Rb2Pt(CN)4 (110) surface (Imma, orthorhombic) | DFT (r2SCAN) | surface energy per unit area 0.2 J m⁻²
NbRhSi (Pnma), (013) surface | DFT (r2SCAN) | surface energy per unit area 2.6 J m⁻²